DFT results

[SCAN] Tl3As5O9 [No. 157], two-dimensional (2D) nanosheet, 1 layer thick (remark: doubtful): EA = 5.35 eV
[PBE] wurtzite CdTe [P63mc], (10-10) surface, 12.1 Å film: EA = 4.09 eV [expt.: CdTe (F-43m): electron affinity 4.28 eV (p-type)]